Computed values

UPt3 (space group P63/mmc); r²SCAN; DOS at the Fermi level: 1.11 per eV per atom
CmSiO4 (space group I41/amd); r²SCAN; DOS at the Fermi level: 0.40 per eV per atom
Rh2Cm2O7 (space group Fd-3m); r²SCAN; DOS at the Fermi level: 0.28 per eV per atom
ScCuAgGa (space group F-43m); r²SCAN; DOS at the Fermi level: 0.34 per eV per atom
La2Pd9Al (space group Cmmm); r²SCAN; DOS at the Fermi level: 0.41 per eV per atom
ScRhAuZn (space group I-4m2); r²SCAN; DOS at the Fermi level: 0.32 per eV per atom
Ca2PtZn3Ga4 (space group P-4m2); r²SCAN; DOS at the Fermi level: 0.39 per eV per atom
CsPd2Cl8 (space group P2/m); r²SCAN+rVV10; DOS at the Fermi level: 0.10 per eV per atom